DFT results

SnO in R3 / r²SCAN+rVV10 / ΔE_f: -1.4 eV/atom [measured: SnO (P4/nmm): formation enthalpy = -68.4 kcal/mol (single crystal, 298 K)]
Hf2N2Te in Immm, #71, (001) slab / DFT (r2SCAN) / surface energy γ: 0.6 J/m^2